Calculated properties

HSE06 on r²SCAN geometries run on amorphous phase of InGaZnO₄ (270 K/ps quench), H atom (of a hydroxyl; nearest O at 0.969 and 2.25 Å; its O has In at 2.16 Å (which has 6 O), In at 2.25 Å (6 O), Zn at 2.26 Å (5 O), Zn at 2.45 Å (5 O)) at interstitial H (charge +1; as a hydroxyl; nearest metals In at 2.5 Å, Zn at 2.5 Å, Zn at 2.7 Å, Zn at 2.7 Å and In at 2.7 Å) (remark: such values missed their lab check, which had only other elements; a learned potential made the glass) finished: quadrupole coupling C_Q of ²H = 0.291 MHz, field-gradient asymmetry η = 0.03